First-principles data

With DFT (PBEsol), we obtain for In substituting for Ge (site 4 of 4) in Pt₂GeSi (space group No. 6) (1 in 8) (remark: doubtful: the average over energy may be far from the value at the Fermi level itself, and can even change the other way) a near-Fermi-level density of states (DOS, window half-width ≈ 0.4 eV) of 0.245 states/eV per atom. Calculations on Li₂In₂Ta₃NbN₈ (space group No. 21) with DFT (PBEsol) (remark: doubtful: the average over energy may be far from the value at the Fermi level itself, and can even change the other way) yield a near-Fermi-level density of states (DOS, window half-width ≈ 0.4 eV) of 0.266 states/eV per atom. Calculations on Sn3SiGe4 (space group P-43m) with WC+SOC yield a near-Fermi-level density of states (DOS, window half-width ≈ 0.4 eV) of 0.082 states/eV per atom. Calculations on a neutral Nb vacancy in NbSi2 (space group P3212) (27-atom cell) with rev-vdW-DF2 yield a near-Fermi-level density of states (DOS, window half-width ≈ 0.4 eV) of 0.325 states/eV per atom. Calculations on a neutral Ni interstitial in BaFeNiAl9 (space group P-6m2) (24-atom cell) with DFT (PBEsol) yield a near-Fermi-level density of states (DOS, window half-width ≈ 0.4 eV) of 0.311 states/eV per atom. With DFT (PBE), we obtain for a neutral missing Ga atom (12-fold site) in YCoGa₅ (space group No. 123) (28-atom cell) a near-Fermi-level density of states (DOS, window half-width ≈ 0.4 eV) of 0.393 states/eV per atom. With DFT (PBE), we obtain for Nb substituting for Ti in delta-TiH2 (space group Fm-3m) (1 in 8) (remark: doubtful: the average over energy may be far from the value at the Fermi level itself, and can even change the other way) a near-Fermi-level density of states (DOS, window half-width ≈ 0.4 eV) of 0.467 states/eV per atom. With DFT (PBEsol), we obtain for a neutral missing Mg atom (site 3 of 4) in Mg₇La (space group No. 123) (under +2% of biaxial strain in the (001) plane, 64-atom cell) a near-Fermi-level density of states (DOS, window half-width ≈ 0.4 eV) of 0.554 states/eV per atom. With DFT (PBEsol), we obtain for a neutral C-on-N antisite defect (site 2 of 2) in Ti₅CN₄ (space group No. 12) (30-atom cell) a near-Fermi-level density of states (DOS, window half-width ≈ 0.4 eV) of 0.344 states/eV per atom. With DFT (PBE), we obtain for Pt substituting for Ag in Heusler LiAg2Sn (space group Fm-3m) (1 in 16) a near-Fermi-level density of states (DOS, window half-width ≈ 0.4 eV) of 0.259 states/eV per atom. With PBE+SOC, we obtain for TaNbP₂ (space group No. 8) a near-Fermi-level density of states (DOS, window half-width ≈ 0.4 eV) of 0.213 states/eV per atom. Calculations on Ti substituting for vanadium in NbV₂WSi₈ (space group No. 47) (1 in 4) with DFT (PBE) yield a near-Fermi-level density of states (DOS, window half-width ≈ 0.4 eV) of 0.347 states/eV per atom.